DFT results

We ran DFT-PBEsol on the C(N) defect (site 4 of 4) in YSc₅N₆ (P2/m) (1 in 12) (remark: doubtful: it includes the strain energy of another functional's geometry) and found that its substitution energy E_sub is 4.39 eV.
When the S(N) defect (site 1 of 3) in Zr₆CN₃ (R3) (1 in 9) is calculated with DFT (LDA) (remark: doubtful: it includes the strain energy of another functional's geometry), the substitution energy E_sub is 1.23 eV.
We ran DFT-PBEsol on the Se(S) defect in KPt₂S₃ (R3̄m) (1 in 12) and found that its substitution energy E_sub is 0.22 eV.
We ran DFT-r2SCAN on the Na(Ba) defect in Ba₂HfZrO₆ (P4/mmm) (1 in 6) and found that its substitution energy E_sub is 5.21 eV.
We ran SevenNet-0 (machine-learned potential) on the Sb(As) defect (site 2 of 3) in Ga₅P₂As₃ (R3m) (1 in 12) and found that its substitution energy E_sub is 0.61 eV.
We ran DFT-PBE on Sn substituting for W in NbWCN (P3m1) (1 in 9) and found that its substitution energy E_sub is 5.00 eV.
When the Pd(Ti) defect in alpha-PbO2-type TiO₂ (1 in 8) is calculated with DFT-r2SCAN, the substitution energy E_sub is 8.93 eV.
We ran DFT-PBEsol on the S(N) defect (next to 1 Cr and 5 Ti) in Ti₃CrN₄ (P4/mmm) (1 in 16) and found that its substitution energy E_sub is 2.96 eV.
When the Bi(Sn) defect in ZnSnO₃ (C2/m) (1 in 6) is calculated with DFT (LDA) (remark: doubtful: it includes the strain energy of another functional's geometry), the substitution energy E_sub is 2.88 eV.
We ran DFT-PBEsol on the Al(Ge) defect in GeSi₃ (Amm2) (under +0.75% of biaxial strain in the (11-20) plane, 1 in 8) and found that its substitution energy E_sub is 0.66 eV.
We ran DFT-PBEsol on the Ge(Sb) defect (7-fold site) in Ir3Ge7-type Mo₃Sb₇ (1 in 28) and found that its substitution energy E_sub is 0.53 eV.
We ran PET-OMAD-S (machine-learned potential) on the As(S) defect (site 5 of 8) in Ti₂WMoS₈ (P3m1) (1 in 24) (remark: doubtful: it includes the strain energy of another functional's geometry) and found that its substitution energy E_sub is 1.64 eV.
When Bi substituting for Sb in Al4As3Sb (Pmm2) (1 in 4) is calculated with PBE+D3(BJ) (remark: doubtful: it includes the strain energy of another functional's geometry), the substitution energy E_sub is 0.59 eV.
We ran DFT-PBEsol on Se substituting for Bi in CaCdBiF (P4/nmm) (1 in 8) and found that its substitution energy E_sub is -1.17 eV.
We ran PBEsol+D3(BJ) on S substituting for P in P (Cmce) (1 in 24) (remark: doubtful: it includes the strain energy of another functional's geometry) and found that its substitution energy E_sub is 0.45 eV.
When the Co(Cu) defect in Au₃Cu (P4/mmm) (1 in 8) is calculated with DFT-PBEsol, the substitution energy E_sub is 0.92 eV.
We ran rev-vdW-DF2 on the As(S) defect (site 4 of 4) in WMo₃S₈ (Pmm2) (1 in 16) and found that its substitution energy E_sub is 2.02 eV.
We ran SevenNet-0 (machine-learned potential) on the Se(N) defect (next to 2 Hf and 4 Ti) in HfTiN₂ (P4/mmm) (1 in 16) and found that its substitution energy E_sub is 3.77 eV.
We ran PET-OMAD-S (machine-learned potential) on the In(Ga) defect (next to 4 Ga and 8 Ta) in Ta₂Ga₃ (P4/m) (1 in 18) and found that its substitution energy E_sub is 0.81 eV.
We ran vdW-DF-C09 on the Ge(Si) defect in alpha-quartz SiO₂ (P3₂21) (1 in 9) (remark: doubtful: it includes the strain energy of another functional's geometry) and found that its substitution energy E_sub is 3.71 eV.
When the Li(Zn) defect in Mg₂Zn₂SiGeS₈ (C2/m) (1 in 4) is calculated with r2SCAN+D3(BJ)-ATM (remark: doubtful: it includes the strain energy of another functional's geometry), the substitution energy E_sub is 0.12 eV.
We ran r2SCAN+D3(BJ)-ATM+SOC on the Sb(Sn) defect in rock-salt SnP (1 in 16) (remark: doubtful: it includes the strain energy of another functional's geometry) and found that its substitution energy E_sub is 0.33 eV.
We ran PET-OMat-S (machine-learned potential) on the Ga(Ni) defect in hexagonal NiTe (under +0.5% of biaxial strain in the (0001) plane, 1 in 16) and found that its substitution energy E_sub is 0.77 eV.
We ran PET-OMAD-S (machine-learned potential) on the Hg(Sb) defect in Bi₃SbSeTe₅ (P1) (1 in 4) (remark: doubtful: it includes the strain energy of another functional's geometry) and found that its substitution energy E_sub is 0.29 eV.